DFT results

ZnSnO3 in C2/m | PET-MAD-S 1.6 (machine-learned potential) | average volume per atom 12.2 A^3/atom